DFT results

Calculations on a film of trigonal La2O3(0001) on Au(100) with r²SCAN+rVV10 (remark: this method missed its lab check) yield a static permittivity of the film along the normal of 25.3.

With r²SCAN+rVV10, we obtain for Fm-3m CaF2(110) on P42/mnm RuO2(100) (remark: this method missed its lab check) a static permittivity of the film along the normal of 7.00.

Calculations on a film of CaZrO3(010) on Pt(100) with r²SCAN+rVV10 (remark: it rests on a soft mode; this method missed its lab check) yield a static permittivity of the film along the normal of 47.0.

Calculations on P42/nmc HfO2(001) on Fm-3m Cu(100) with r²SCAN+rVV10 (remark: this method missed its lab check) yield a static permittivity of the film along the normal of 16.1.

With r²SCAN+rVV10, we obtain for a film of Si2CN4(100) on Ni(110) (remark: this method missed its lab check) a static permittivity of the film along the normal of 5.12.

With r²SCAN+rVV10, we obtain for a film of SrHfO3(010) on VN(100) (remark: this method missed its lab check) a static permittivity of the film along the normal of 28.5.

With r²SCAN+rVV10, we obtain for a film of Zr3GeO8(101) on Ag(111) (remark: this method missed its lab check) a static permittivity of the film along the normal of 26.5.

With r²SCAN+rVV10, we obtain for P42/nmc ZrO2(001) on P42/mnm MoO2(001) (remark: this method missed its lab check) a static permittivity of the film along the normal of 17.5.

Calculations on Fm-3m MgO(100) on P63/mmc Ru(10-10) with r²SCAN+rVV10 (remark: this method missed its lab check) yield a static permittivity of the film along the normal of 9.83.

Calculations on Pnma SrZrO3(010) on Fm-3m Au(100) with r²SCAN+rVV10 (remark: it rests on a soft mode; this method missed its lab check) yield a static permittivity of the film along the normal of 34.4.

With r²SCAN+rVV10, we obtain for P41212 SiO2(001) on Fm-3m TiN(100) (remark: this method missed its lab check) a static permittivity of the film along the normal of 3.87.

Calculations on a film of ScAl3N4(010) on Al(111) with r²SCAN+rVV10 (remark: this method missed its lab check) yield a static permittivity of the film along the normal of 9.18.

Calculations on a film of AlN(10-10) on hexagonal Co(10-11) with r²SCAN+rVV10 (remark: this method missed its lab check) yield a static permittivity of the film along the normal of 7.88.

Calculations on P4/nmm LaOF(001) on Fm-3m Pt(100) with r²SCAN+rVV10 (remark: this method missed its lab check) yield a static permittivity of the film along the normal of 10.7.

Calculations on a film of SiO2(100) (P41212) on Rh(111) with r²SCAN+rVV10 (remark: this method missed its lab check) yield a static permittivity of the film along the normal of 4.11.

With r²SCAN+rVV10, we obtain for a film of YF3(010) on RuO2(100) (remark: this method missed its lab check) a static permittivity of the film along the normal of 8.95.

With r²SCAN+rVV10, we obtain for P63mc BeO(10-10) on I41/amd Mo2N(100) (remark: this method missed its lab check) a static permittivity of the film along the normal of 6.71.

Calculations on a film of c-BN(110) on FeCo(110) with r²SCAN+rVV10 (remark: this method missed its lab check) yield a static permittivity of the film along the normal of 7.14.

Calculations on a film of trigonal SiO2(10-10) on Pt(111) with r²SCAN+rVV10 (remark: this method missed its lab check) yield a static permittivity of the film along the normal of 4.60.

Calculations on a film of MgO(100) on Nb(100) with r²SCAN+rVV10 (remark: this method missed its lab check) yield a static permittivity of the film along the normal of 9.80.

With r²SCAN+rVV10, we obtain for a film of YScO3(100) on NiSi2(110) (remark: this method missed its lab check) a static permittivity of the film along the normal of 20.3.

With r²SCAN+rVV10, we obtain for a film of a-Si3N4 on Si(111), slab 3 of 3 (remark: not checked against measurements) a static permittivity of the film along the normal of 7.87.

With r²SCAN+rVV10, we obtain for P63mc BeO(10-10) on Pm-3m RuAl(100) (remark: this method missed its lab check) a static permittivity of the film along the normal of 6.70.

With r²SCAN+rVV10, we obtain for a film of La2Hf2O7(110) on Mo(110) (remark: this method missed its lab check) a static permittivity of the film along the normal of 25.2.